First-principles data

r2SCAN+rVV10 run on α-cristobalite SiO2(101) at a single-silanol coverage of 4.9 groups/nm², etch step (*O)SiCl3 + HCl(g) + H2O(g) → *OH + H2O(g) + SiCl4(g) (HCl breaking the last Si-O back bond, with H2O as the proton's relay; once the site has reacted with 2 HCl), in-plane cell area of 1.63 nm² (remark: the saddle covers only a later part of the step; the saddle covers only part of the step) finished: ZPE(TS) − ZPE(separated reactants) = 0.23 eV
rev-vdW-DF2 run on reaction Ni(CH2CHCH2)(Cp)* → Ni(CH2CHCH2)* + (Cp)* on Ni/Si-terminated NiSi(111) precovered with 4.3 I per nm², A = 1.16 nm² (remark: this method missed its lab check on clean surfaces' barriers; the layer rearranges into a higher form than its reference, and a lower one may exist; DFT didn't follow the whole path) finished: barrier height from the adsorbed reactant to the transition state = 0.69 eV
r2SCAN-D4/SMD//B3LYP-D4 run on Ge–Ge bond scission in GeH(GeH3)2-GeH3 (Ge cluster model) by aqueous HF2⁻ in the presence of NH4⁺, with 3 extra waters treated explicitly, 1 mol L⁻¹ preassembled etchant, direct pathway involving no adduct (remark: this method missed its lab check; rough, as its top isn't a saddle; ωB97M-V's barriers for Ge and SiGe are far above those from measured etch rates) finished: largest free energy barrier at 25 °C measured from the reactants or any preceding minimum = 157.9 kJ/mol, log10 of the per-bond transition state theory rate in s⁻¹ at 25 °C with 1 M preformed etchant complex = -14.9
optB88-vdW//rev-vdW-DF2 run on reaction AlCpI2* → AlCpI* + I* on Al/Cu-terminated θ-CuAl2(101) (remark: the same calculation in rev-vdW-DF2 missed its lab check; the top lies below the separated reactants or products) finished: barrier height from the adsorbed reactant to the transition state = 0.01 eV, ETS relative to the gas-phase reactant = -2.02 eV
PBEsol run on Ni3Al in Pm-3m, randomly placed Al atoms on Ni sites, 5.8 per 100 lattice sites, or 8% of the Ni sites, begun with parallel moments (remark: any ferromagnetism of this host is weak, and may not be real) finished: DOS at EF = 0.72 states/(eV atom)
binary-encounter-Bethe (BEB) theory on G0W0 levels//ωB97X-D3(BJ) run on gaseous In(vinyl), name: vinylindium (remark: not checked against measurements) finished: Maxwellian EII rate coefficient at kT_e = 2 eV = 7.7e-16 m³/s, Maxwellian EII rate coefficient at kT_e = 3 eV = 4.4e-15 m³/s, Maxwellian EII rate coefficient at kT_e = 5 eV = 2.1e-14 m³/s, Maxwellian EII rate coefficient at kT_e = 10 eV = 8.6e-14 m³/s
rev-vdW-DF2 run on surface step CF3C(O)2CHC(CF3)O* + O* → CF3C(O)2CC(CF3)O* + OH* on the (100) face of iridium (remark: this method missed its lab check) finished: activation energy relative to the separately adsorbed reactants = 1.07 eV
r2SCAN+rVV10 + harmonic transition-state theory on rescaled r2SCAN geometries and vibrations run on intermetallic ScAl in Pm-3m, No. 221, diffusion of interstitial Ar (remark: not checked against measurements; the whole cell distorts at a saddle, so it may depend much on the cell's size; most of the impurity would be trapped at vacancies, so a measured diffusivity would be lower) finished: log10 of the diffusion coefficient in m²/s at 100 °C = -16.2, log10 of the diffusion coefficient in m²/s at 400 °C = -11.7, log10 of the diffusion coefficient in m²/s at 800 °C = -9.6, diffusion activation energy Q (from the slope of the Arrhenius plot at 400 °C) = 0.76 eV, log₁₀ of the diffusivity prefactor in m²/s at 400 °C = -6.0
r²SCAN run on amorphous In-Ga-Zn oxide (In:Ga:Zn = 3:2:1), O atom (bonded to 1 In and 2 Ga; 2.92 Å from the defect) at interstitial H (charge -1; as a hydroxyl; nearest metals Ga at 2.3 Å, Zn at 2.6 Å, In at 2.7 Å, Ga at 2.7 Å and Ga at 3.0 Å) (remark: such values missed their lab check; a learned potential made the glass; it may ionize in a larger cell; metals trap two of the electrons, and in HSE06 such forms are almost never as stable as charge +1) finished: ¹⁷O C_Q = 5.05 MHz, quadrupole asymmetry parameter η = 0.64
HSE06 ΔSCF on r2SCAN+rVV10 geometries run on bare α-Al2O3(1-102), C atom (in C5H7O2; bonded to O and 2 C; one of 2 alike) of reacted acetylacetone (enol) (split into C5H7O2 (on Al) and H (on O)), coverage 0.82 per nm² (remark: not checked against measurements; other products may be lower; less sure, as electrons probably drifted into a level that the hole pulls down) finished: carbon 1s core-level binding-energy shift relative to C bonded to O and 2 C in gaseous Hacac, C-O 1.25 Å, C-C 1.43 to 1.50 Å = -0.58 eV
r2SCAN+rVV10 run on MgZnSe2 (magnesium zinc selenide) in P-4m2, No. 115, K interstitial, atomically ordered alloy finished: K–Se nearest-neighbour bond length for charge 0 = 2.87 Å
HSE06 ΔSCF on r2SCAN+rVV10 geometries run on fluorinated m-HfO2(-111) slab with 18.3 F atoms per nm² of surface, Ti atom (bonded to 4 Cl, and to 2 F of the surface) of intact adsorbed TiCl4, areal coverage of 0.76 per square nanometer (remark: not checked against measurements; the surface is metastable, as it has a lower form; partly dissociated, with a bond stretched by over 18%; a bond of the surface opens; less sure for a transition metal in a compound) finished: Ti 2p3/2 binding energy shift relative to Ti bonded to 4 Cl in gas-phase TiCl4 = -0.06 eV
r2SCAN+rVV10 run on Ni(111) with an adatom, reaction NiCl2(CO)* → NiCl2(CO)(g) at the added Ni atom (originally bonded to 3 Ni), cell area 1.30 nm² (remark: not checked against measurements; a state may be metastable; another spin state is close in energy) finished: desorption energy (E_des) of the etch product = 4.33 eV
HSE06-D3(BJ)//r2SCAN+rVV10 run on otherwise H-covered Si(110), reaction CH3* + H* → CH4(g) (recombinative desorption) at two top atoms that face each other across a trough (Si-CH3 and Ge-H), 1.25 nm² cell (remark: not checked against measurements) finished: energy of reaction including desorption of the gaseous product = 1.75 eV, energy change to the adsorbed products, before desorption = 1.62 eV, desorption energy of the gas-phase product = 0.13 eV
ωB97M-V//ωB97X-D3(BJ) run on gas-phase formation of SiHI3 and HCl from SiHClI2 and HI by protonolysis finished: Eckart tunneling correction factor for the highest transition state at 100 °C = 1.1, Eckart tunneling correction factor for the highest transition state at 200 °C = 1, Eckart tunneling correction factor for the highest transition state at 300 °C = 1, Eckart tunneling correction factor for the highest transition state at 400 °C = 1
RPBE run on S diffusion along the coincidence interface of Cu(001) with TiN(001), 13:9 supercell match, relative rotation 33.7°, with the strain (1.5% and 1.5%) applied to TiN (remark: the same calculation in r2SCAN missed its lab check; an idealized interface) finished: activation energy for migration of the S–vacancy pair on Cu sites along [110] = 0.73 eV, activation energy for migration of the S–vacancy pair on Cu sites along [-110] = 0.73 eV, Em(S_i) along [110], interstitial or interstitialcy = 1.04 eV, Em(S_i) along [-110], interstitial or interstitialcy = 1.04 eV
LC-ωPBE-D3(BJ)/SMD//B3LYP-D4 run on oxidation of the Si–Si bond in the silicon cluster model Si(SiH3)F2-SiH3 by HO2⁻ in aqueous solution, stepwise oxidation mechanism, +1 explicit H2O, 1 M etchant (remark: this method missed its lab check; the change with temperature is unreliable; with so few waters the barrier may be far off) finished: log10 of the Eyring rate constant per bond (s⁻¹) at 80 °C and 1 M etchant = 6.7
RPBE//r2SCAN+rVV10 run on Ge(100)-(2×1)-H with singly H-terminated dimer atoms, reaction Ge-H* + Ta(NMe2)5 → Ge-NMe2* + TaH(NMe2)4 (ligand's swap with surface hydrogen), surface supercell of 1.28 nm² (remark: not checked against measurements) finished: reactant adsorption energy (negative if bound) = 0.71 eV, reaction energy from separated reactants to separated products = 0.43 eV, pre-desorption reaction energy, from separated reactants to adsorbed products = 1.02 eV, desorption energy of the gaseous product = -0.59 eV
RPBE ΔSCF on r2SCAN+rVV10 geometries run on clean (100) surface of TiN, surface Ti atom (bonded to 5 N, and to C of the adsorbate; 0.1 Å below the adsorbate-free surface's top heavy atom; one of 2 alike) beside intact adsorbed BMe3, areal coverage of 0.86 per square nanometer (remark: its lab check passed, but had no case like this; its calibration, in a metal, may not carry over) finished: Ti 2p3/2 binding energy (referenced to the Fermi level, calibrated to one measured line) = 454.79 eV
r²SCAN run on a-InGaZnO (In:Ga:Zn = 4:1:1), O atom (bonded to 2 In and 1 Zn at 1.93 to 2.10 Å), undefected host, quenched structure no. 7 (remark: such values missed their lab check; a learned potential made the glass) finished: ¹⁷O C_Q = 4.71 MHz, quadrupole asymmetry parameter η = 0.69
LAK with a full core hole on r2SCAN geometries run on low-density amorphous structure of InGaZnO4 at 5.24 grams per cubic centimetre, O atom (neighbours Zn at 2.00 Å (which has 4 O), In at 2.05 Å (5 O), In at 2.14 Å (5 O), Zn at 2.18 Å (4 O)), quenched sample no. 8, free of defects, convolved with a 1 eV broadening function, energies calibrated on the observed peak of ZnO (remark: such values missed their lab check; a learned potential made the glass) finished: oxygen K-edge photoabsorption onset (defined by σ reaching 0.25 Mb) = 531.60 eV, O K-edge XAS centroid (528–548 eV) = 538.29 eV, 1st peak energy in O K-XANES (of 3 peaks) = 534.0 eV, O K-edge absorption peak energy (2nd of 3 peaks) = 538.4 eV, O K-edge XAS peak energy E_peak (3rd of 3) = 543.2 eV
ωB97M-V//r2SCAN+rVV10 run on fluorinated m-ZrO2(-111), F areal density 18.0 × 10¹⁴ cm⁻², reaction Zr* + 4 F* + 4 H2(g) → Zr vacancy + ZrH4(g) + 4 HF(g) at a top Zr atom (originally bonded to 6 F; already out on the surface, 6.4 Å from its lattice site), on a reconstructed surface, cell area 1.33 nm² (remark: r2SCAN+rVV10 missed its lab check on which materials etch; the surface has many rebuilt forms, and lower ones may exist; the surface is metastable, as it has a lower form) finished: overall energy of reaction per atom etched = 11.71 eV
r2SCAN+rVV10 run on I-adsorbed Ru(0001) (θ = 5.3 I/nm², initially adsorbate-free surface), cell area 0.76 nm² finished: N_broken (back bonds, per cell) = 0
r²SCAN run on a-InGaZnO (In:Ga:Zn = 2:3:1), In atom (bonded to 5 O; 3.68 Å from the defect) at an O vacancy (charge +2; the missing O was bonded to 2 In, 1 Ga and 1 Zn; nearest metals In at 2.3 Å, In at 2.6 Å, Zn at 2.7 Å, Ga at 2.7 Å and In at 3.4 Å) (remark: not checked against measurements; a learned potential made the glass; without the cell's charged background, about 0.2 eV higher per unit of positive charge; with the core hole its sign may differ) finished: initial-state In 1s core-level binding energy shift relative to the In average in the defect-free film = 0.04 eV, initial-state contribution to the In 1s binding energy shift, referenced to the same atom with no defect present = -0.15 eV